DFT results

Formula & Symmetry & System & Functional & Result \\
\hline
PdPt$_5$ & #12 & - & SG4 & density of states within about 0.2 eV of the Fermi level 1.757 states/eV per atom \\
LuCuO3 & Pm-3m & - & r2SCAN & bulk modulus 212 GPa \\
LiTaO$_3$ & #167 & shear strain of +6.75% between the [0001] and [1$\bar{1}$00] directions & PBEsol & energy relative to the unstrained cell 16.86 meV/atom; shear stress 7.550 GPa \\
ordered RbTe$_{0.75}$Se$_{0.25}$ & #6 & (001)-plane biaxial strain: -1.5% & WC & calculated smallest direct gap 0.809 eV \\
K$_2$MoOCl$_5$ & #107 & -3% uniaxial deformation along [100], cell otherwise fixed & r2SCAN & mean distance to the nearest neighbour 2.469 Å; shortest distance from Cl to its first shell of neighbours 2.396 Å; longest distance from Cl to its first shell of neighbours 2.522 Å \\
Zr$_5$Ni$_4$Al & #83 & ε_[110] = -1.6%, uniaxial & optPBE-vdW & density of states within about 0.2 eV of the Fermi level 0.722 states/eV per atom \\
CaAl2Sb & P4/mmm & - & LDA & volume 21.3 Å³ per atom \\
ScAgCu2F8 & I-4 & +3.6% biaxial strain in the (001) plane & r2SCAN & volume 12.4 Å³ per atom \\
Zr$_2$CuAsP & #156 & - & r2SCAN & density of states within about 0.2 eV of the Fermi level 0.445 states/eV per atom \\
TiW3S7Te & P3m1 & - & r2SCAN+D3(BJ) & elastic constant C33 53.55 GPa; elastic constant C44 13.48 GPa; Poisson's ratio (Hill average) 0.233 \\
ThRhAs & F-43m & - & revM06 & calculated band gap 2.37 eV \\
C$_5$H$_7$F$_2$N$_5$ & #62 & - & r2SCAN+D3(BJ)+SOC & hole mass (harmonic mean over directions) 2.769 m_e \\
Co$_8$P$_8$Te$_5$Se$_3$ & #1 & (001)-plane biaxial strain: -2% & r2SCAN & volume 15.6 Å³ per atom \\
LaCuGe & #187 & (0001)-plane biaxial strain: +0.75% & WC & lowest optical phonon at the zone centre (negative if imaginary) 98.59 cm⁻¹ \\
Cr3Mn & Cmcm & - & PBEsol & energy of formation 0.01 eV per atom \\
W$_2$RuPt & #123 & using the W$_2$RuNi cell parameters & r2SCAN & mean distance to the nearest neighbour 2.700 Å; mean distance from the Pt site to its 12 nearest neighbours 2.702 Å \\